First-principles data

Calculations on AgCu5I6 in Pm (+0.75% uniaxial strain along [010]) with PBE+D3+SOC yield a mean electron mass of 0.16 electron masses.
With PW91, we obtain for Sc₅In₂N₇ in C2/m (-1.5% biaxial strain parallel to (001)) a mean electron mass of 0.39 electron masses.
Calculations on trigonal LiNbO₃ with GGA-PBE (remark: doubtful) yield a mean electron mass of 1.14 electron masses.
With DFT-LDA, we obtain for NaPF₄ in R3̄m (remark: doubtful) a mean electron mass of 2.24 electron masses.
With DFT-LDA, we obtain for LiCuH₂ in I4̄2d a mean electron mass of 0.61 electron masses.
With SCAN, we obtain for YScAlN₃ in Imm2 (remark: doubtful) a mean electron mass of 0.32 electron masses.
Calculations on MgCdHgSe₃ in P3m1 with mBJ yield a mean electron mass of 0.15 electron masses.
With AM05, we obtain for Mg₃Cd₃S₄Se₂ in Cm (+2.25% shear, axes [010] and [001]) (remark: doubtful) a mean electron mass of 0.26 electron masses.
Calculations on Pd₃P₂S₈ in P3̄m1 (uniaxially strained by +3% along [11̄00]) with PBE+D3(BJ) yield a mean electron mass of 1.11 electron masses.
Calculations on Al₅P₂As₃ in R3m with PBEsol+D3 yield a mean electron mass of 0.32 electron masses.
With r²SCAN, we obtain for PbZrO₃ in Amm2 (-0.8% biaxial strain parallel to (001)) a mean electron mass of 0.36 electron masses.
Calculations on Ba3P4 in Fdd2 with r²SCAN yield a mean electron mass of 0.75 electron masses.
With GGA-PBE, we obtain for TaSbO₅ in I4mm a mean electron mass of 0.94 electron masses.
Calculations on SrI₂ in Fm3̄m ((001)-plane biaxial strain: +3%, cell clamped out of plane) with PBE+D3(BJ) (remark: doubtful) yield a mean electron mass of 0.54 electron masses.
Calculations on LiAuClI in Pmm2 with GGA-PBEsol yield a mean electron mass of 0.27 electron masses.
With GGA-PBEsol, we obtain for InNbO₄ in Cmmm ((001)-plane biaxial strain: +2%, cell clamped out of plane) a mean electron mass of 0.55 electron masses.
With GGA-PBEsol, we obtain for SiGe in Pmna (-1% biaxial strain parallel to (001)) (remark: doubtful: the gap is so narrow that the bands may be inverted) a mean electron mass of 0.26 electron masses.
Calculations on SrLa₂HfO₆ in P2₁/c (+2.4% shear, axes [001] and [010]) with DFT-LDA (remark: doubtful) yield a mean electron mass of 1.84 electron masses.
With GGA-PBEsol, we obtain for Sc2GaAl3N6 in Cm a mean electron mass of 0.43 electron masses.
Calculations on Zn₆SSe₃Te₂ in P3m1 with r²SCAN yield a mean electron mass of 0.14 electron masses.
With r²SCAN, we obtain for berlinite (AlPO₄) in P3₁21 a mean electron mass of 0.51 electron masses.
With DFT-LDA, we obtain for MgZnGa₄O₈ in F4̄3m a mean electron mass of 0.26 electron masses.
With GFN1-xTB (tight binding), we obtain for anatase TiO₂ (+1.2% biaxial strain parallel to (001)) (remark: doubtful) a mean electron mass of 1.09 electron masses. When unstrained TiO2 (anatase, I41/amd) is measured, the electron mass is 1 m_e (single crystal).
With DFT-LDA, we obtain for α-Al₂O₃ (-2.4% biaxial strain parallel to (0001)) a mean electron mass of 0.42 electron masses.
With DFT-LDA, we obtain for Cd₅ZnTe₆ in P3m1 a mean electron mass of 0.06 electron masses.
Calculations on ScInSe₂Te in R3m with PBE+D3(BJ) (remark: doubtful: the gap is so narrow that the bands may be inverted) yield a mean electron mass of 0.42 electron masses.
Calculations on zinc-blende InP in F-43m (+0.75% uniaxial strain along [110]) with DFT-LDA yield a mean electron mass of 0.05 electron masses. Experiment gives unstrained InP (F-43m) an electron mass of 0.078 m_e (298 K).
With GGA-PBEsol, we obtain for HfZr₂SnS₈ in I4̄ (at p = 4 GPa) a mean electron mass of 0.50 electron masses.
With r²SCAN, we obtain for Ga₃AlAs₄ in Amm2 (at p = 8 GPa) a mean electron mass of 0.29 electron masses.
Calculations on Cu2InAlO4 in P-3m1 (-0.8% biaxial strain in the (0001) plane) with GGA-PBEsol yield a mean electron mass of 0.52 electron masses.
With rev-vdW-DF2, we obtain for ScBN₂ in P3m1 a mean electron mass of 1.01 electron masses.
Calculations on Hf₃ZrO₈ in P4̄2m (-2.25% biaxial strain parallel to (001)) with WC yield a mean electron mass of 0.98 electron masses.